When a 2D slab of BiSbTe3 is calculated with MS2, the ionization energy is 5.19 eV.
We ran MGGAC on a sheet of Mo2S2SeTe (+1.6% biaxial strain in its plane) (remark: doubtful) and found that its ionization energy is 6.13 eV.
We ran LDA on a sheet of Al2Si2P3Br3 (remark: doubtful) and found that its ionization energy is 6.28 eV.
We ran WC on a 2D slab of GaB3N2P2 (uniaxially strained in-plane by -2%, normal to a shortest lattice vector) (remark: doubtful: the cell may not be fully relaxed) and found that its ionization energy is 5.26 eV.
When a sheet of CdGe5O6 is calculated with r2SCAN (remark: doubtful), the ionization energy is 4.98 eV.
We ran AM05 on a sheet of AgF (+1% biaxial strain in its plane) and found that its ionization energy is 5.88 eV.
We ran WC on a 2D slab of PbI2 (+1% in-plane biaxial strain) and found that its ionization energy is 6.36 eV.
When a 2D slab of AsSbSeTe2 is calculated with PBEsol+D3(BJ) (remark: doubtful), the ionization energy is 5.31 eV.
When a sheet of Sn3S4Se2 (+3% biaxial strain in its plane) is calculated with r2SCAN, the ionization energy is 6.75 eV.
We ran MGGAC on a 2D slab of USbAsO6 (+3% in-plane biaxial strain) (remark: doubtful) and found that its ionization energy is 7.08 eV.
When a sheet of ScGeBiTe4 (+1.5% biaxial strain in its plane) is calculated with r2SCAN (remark: doubtful), the ionization energy is 6.08 eV.
When a 2D slab of W2S2SeTe is calculated with TASK (remark: doubtful), the ionization energy is 5.53 eV.
When a 2D slab of SnS (lattice fixed to that of SnSe) is calculated with r2SCAN (remark: doubtful: it relaxed to a cell whose proportions differ from the given one's by over 8%), the ionization energy is 5.19 eV.
We ran PBEsol+D3 on a 2D slab of Ga2Te3 and found that its ionization energy is 4.66 eV.
We ran PBEsol on a sheet of ScSbSe3 (+0.8% biaxial strain in its plane) (remark: doubtful) and found that its ionization energy is 6.22 eV.
We ran LDA on a 2D slab of ordered MoS1.5Te0.5 (remark: doubtful) and found that its ionization energy is 6.28 eV.
When a 2D slab of WS2 (+0.5% in-plane biaxial strain) is calculated with HSE06, the ionization energy is 6.26 eV.
When a 2D slab of ZnCl2 is calculated with r2SCAN, the ionization energy is 8.18 eV.
When a sheet of InSe (-0.8% uniaxial strain along a shortest lattice vector) is calculated with PBEsol+D3(BJ), the ionization energy is 6.08 eV.
We ran HSE12s on a 2D slab of ordered GeSe0.5Te0.5 (uniaxial strain of +1.5% parallel to the shortest primitive vector) (remark: doubtful) and found that its ionization energy is 4.44 eV.
We ran r2SCAN on a 2D slab of ordered SnSe0.5Te0.5 and found that its ionization energy is 4.01 eV.
When a sheet of Pb2SeTe is calculated with HSE12, the ionization energy is 4.71 eV.
We ran PBEsol on a 2D slab of Sb4SSeTe4 (uniaxial strain of -1% parallel to the shortest primitive vector) (remark: doubtful) and found that its ionization energy is 4.88 eV.
When a 2D slab of NbSe2Cl2 (uniaxially strained in-plane by +1%, normal to a shortest lattice vector) is calculated with LDA, the ionization energy is 5.47 eV.